Calculated properties

CoNiAl (P3m1) was studied in DFT-PBEsol, where its elastic stiffness c13 equals 94.01 GPa, its elastic stiffness c33 equals 320.3 GPa, its elastic stiffness c44 equals 75.10 GPa, its largest on-site spin moment equals 1.751 μ_B, its Voigt-Reuss-Hill Poisson ratio ν_VRH equals 0.298 and its polycrystalline longitudinal elastic wave velocity vl equals 6.219 km/s.
Within DFT (r2SCAN), Ni3Au (P63/mmc) (on the lattice of Ni3In) is found to have an elastic stiffness c13 of 120.7 GPa, an elastic stiffness c33 of 289.2 GPa, an elastic stiffness c44 of 54.65 GPa, a largest on-site spin moment of 0.722 μ_B, a Voigt-Reuss-Hill Poisson ratio ν_VRH of 0.371 and a polycrystalline longitudinal elastic wave velocity vl of 4.260 km/s.
NbCu2 (P6/mmm) was studied in DFT-PBEsol, where its elastic stiffness c13 equals 99.17 GPa, its elastic stiffness c33 equals 371.5 GPa, its elastic stiffness c44 equals 63.80 GPa, its Voigt-Reuss-Hill Poisson ratio ν_VRH equals 0.290, its polycrystalline longitudinal elastic wave velocity vl equals 5.784 km/s and its transverse sound velocity vt of the polycrystalline aggregate equals 3.146 km/s.
Within BEEF-vdW, Mg2GaN (R-3m) is found to have an elastic stiffness c13 of 15.93 GPa, an elastic stiffness c33 of 93.34 GPa, an elastic stiffness c44 of 13.63 GPa, a Voigt-Reuss-Hill Poisson ratio ν_VRH of 0.269, a polycrystalline longitudinal elastic wave velocity vl of 5.438 km/s and a transverse sound velocity vt of the polycrystalline aggregate of 3.059 km/s.
Within DFT-PBEsol, Ti8Fe6IrRh (I4/mmm) is found to have an elastic stiffness c13 of 161.0 GPa, an elastic stiffness c33 of 327.2 GPa, an elastic stiffness c44 of 73.14 GPa, a largest on-site spin moment of 0.372 μ_B, a Voigt-Reuss-Hill Poisson ratio ν_VRH of 0.332 and a polycrystalline longitudinal elastic wave velocity vl of 6.245 km/s.
Zr2VMnGe2 (P-4m2) was studied in DFT (LDA), where its elastic stiffness c13 equals 102.0 GPa, its elastic stiffness c33 equals 314.0 GPa, its elastic stiffness c44 equals 65.11 GPa, its largest on-site spin moment equals 1.480 μ_B, its E_MAE (easy axis > 0) equals 0.005 meV atom⁻¹ and its uniaxial magnetocrystalline anisotropy constant Ku (positive for easy axis) equals 0.055 MJ/m³.
InSnO3 (P-31m) was studied in DFT (r2SCAN), where its elastic stiffness c13 equals 57.91 GPa, its elastic stiffness c33 equals 119.4 GPa, its elastic stiffness c44 equals 17.65 GPa, its Voigt-Reuss-Hill Poisson ratio ν_VRH equals 0.346, its polycrystalline longitudinal elastic wave velocity vl equals 4.945 km/s and its transverse sound velocity vt of the polycrystalline aggregate equals 2.397 km/s.
Ca4NiS6 (R-3c) was studied in DFT (r2SCAN), where its elastic stiffness c13 equals 25.26 GPa, its elastic stiffness c33 equals 95.81 GPa, its elastic stiffness c44 equals 22.08 GPa, its Voigt-Reuss-Hill Poisson ratio ν_VRH equals 0.280, its polycrystalline longitudinal elastic wave velocity vl equals 5.321 km/s and its transverse sound velocity vt of the polycrystalline aggregate equals 2.942 km/s.
Within rVV10, Al3N2As (R32) is found to have an elastic stiffness c13 of 8.94 GPa, an elastic stiffness c33 of 21.89 GPa, an elastic stiffness c44 of 0.36 GPa and a Voigt-Reuss-Hill Poisson ratio ν_VRH of 0.328.
Within DFT (LDA), RuCo2NiSi2 (P3m1) is found to have an elastic stiffness c13 of 161.6 GPa, an elastic stiffness c33 of 438.5 GPa, an elastic stiffness c44 of 71.64 GPa, a largest on-site spin moment of 0.246 μ_B, a Voigt-Reuss-Hill Poisson ratio ν_VRH of 0.395 and a polycrystalline longitudinal elastic wave velocity vl of 6.351 km/s.
MnCo2Ga3 (P4/mmm) was studied in DFT-PBEsol, where its elastic stiffness c13 equals 152.9 GPa, its elastic stiffness c33 equals 191.1 GPa, its elastic stiffness c44 equals 120.5 GPa, its largest on-site spin moment equals 2.325 μ_B, its E_MAE (easy axis > 0) equals 0.075 meV atom⁻¹ and its uniaxial magnetocrystalline anisotropy constant Ku (positive for easy axis) equals 1.013 MJ/m³.
NbB2 (P6/mmm) (at the lattice parameters of WB2) was studied in hybrid DFT (HSE06), where its elastic stiffness c13 equals 274.4 GPa, its elastic stiffness c33 equals 468.5 GPa, its elastic stiffness c44 equals 257.6 GPa, its Voigt-Reuss-Hill Poisson ratio ν_VRH equals 0.237, its polycrystalline longitudinal elastic wave velocity vl equals 9.679 km/s and its transverse sound velocity vt of the polycrystalline aggregate equals 5.679 km/s.
Within DFT-PBEsol, Ni8Ga (I4/mmm) is found to have an elastic stiffness c13 of 181.8 GPa, an elastic stiffness c33 of 298.5 GPa, an elastic stiffness c44 of 134.3 GPa, a largest on-site spin moment of 0.437 μ_B, a Voigt-Reuss-Hill Poisson ratio ν_VRH of 0.311 and a polycrystalline longitudinal elastic wave velocity vl of 6.091 km/s.
Within DFT-PBEsol, Zn2SbV3O8 (R-3m) (remark: not the ground state) is found to have an elastic stiffness c13 of 128.7 GPa, an elastic stiffness c33 of 312.7 GPa, an elastic stiffness c44 of 57.36 GPa, a largest on-site spin moment of 1.577 μ_B, a Voigt-Reuss-Hill Poisson ratio ν_VRH of 0.333 and a polycrystalline longitudinal elastic wave velocity vl of 6.383 km/s.
TlPb2F5 (I4/mmm) was studied in DFT (LDA), where its elastic stiffness c13 equals 15.07 GPa, its elastic stiffness c33 equals 46.83 GPa, its elastic stiffness c44 equals 6.22 GPa and its Voigt-Reuss-Hill Poisson ratio ν_VRH equals 0.351.
Ta2Cr (I4/mmm) was studied in HSE12, where its elastic stiffness c13 equals 140.9 GPa, its elastic stiffness c33 equals 331.3 GPa, its elastic stiffness c44 equals 28.82 GPa, its Voigt-Reuss-Hill Poisson ratio ν_VRH equals 0.394, its polycrystalline longitudinal elastic wave velocity vl equals 4.425 km/s and its transverse sound velocity vt of the polycrystalline aggregate equals 1.851 km/s.